Simulation summary

Task: estimate the HSE06 result for the (110) facet of Au8Ge [I4/mmm] (6.2 Å film) (remark: doubtful).
Answer: DOS within ~0.2 eV of EF 0.352 states/eV per atom

Q: What does PBEsol+DMFT give for a neutral O vacancy (next to 2 Ga and 1 Sb) in MnGa2SbO8 [Cmmm] (24-atom cell)?
A: The highest long-lived on-site d-electron moment in the paramagnetic (PM) phase is 2.989 μ_B and the largest instantaneous d-electron local moment is 3.183 μ_B.